DFT results

- Cu<sub>4</sub>OS (P-43m): revPBE computed energy band gap 1.17 eV
- Sc<sub>3</sub>GaN<sub>4</sub> (C2/m), keeping the Sc<sub>3</sub>InN<sub>4</sub> lattice: PBE reciprocal of the direction-averaged inverse hole effective mass 0.451 m_0
- NaLiNb<sub>2</sub>O<sub>6</sub> (R3), under +0.75% shear between [0001] and [11-20]: PET-OMat-S (machine-learned potential) elastic strain energy 0.075 meV/atom, shear stress τ 0.232 GPa
- Cs2Co3HfF12 (R-3m): PBE+U a 7.511 angstrom, unit-cell edge length c 19.54 angstrom
- In3GaSe4 (Cm): PET-OMat-S+D3(BJ) (machine-learned potential) bulk modulus B<sub>0</sub> 28 GPa
- delta-NbN: WC (remark: doubtful) near-Fermi-level density of states (DOS, window half-width ≈ 0.2 eV) 0.455 states/eV per atom
- CsLiTa2O6 (Pmm2): PBE volumetric mass density 5.095 g cm⁻³, average nearest-neighbour interatomic distance 1.984 angstrom, a 3.869 angstrom, unit-cell parameter b 7.667 angstrom, unit-cell edge length c 6.568 angstrom, mean bond length between the Cs site and its 12 nearest neighbours 3.463 angstrom
- AlGaN<sub>2</sub> (P3m1), -1.5% [1-100] uniaxial strain, lateral dimensions fixed: PBE (remark: without LO-TO splitting) highest optical phonon frequency at Γ 695 cm-1